At the r2SCAN meta-GGA level, an O atom (bonded to 1 In, 1 Ga and 2 Zn at 1.91 to 2.33 Å) in InGaZnO4 quenched into the amorphous state at 3 K ps⁻¹ (pristine, quenched model 1) (remark: such values missed their lab check; a learned potential made the glass) shows a nuclear quadrupole coupling constant C_Q of ¹⁷O of 3.67 MHz and an EFG asymmetry parameter η of 0.68.